Simulation summary

| Formula | Space group | System | Method | Remark | VBO relative to Si (HSE06, lowest-energy facet, positive for a VBM below that of Si) [eV] |
|---|---|---|---|---|---|
| calcium tin fluoride (CaSnF₆) | #132 | (102) surface plane | band alignment (HSE06, as a correction to r2SCAN+rVV10) | about 0.3 eV more on a face of like energy | 5.90 |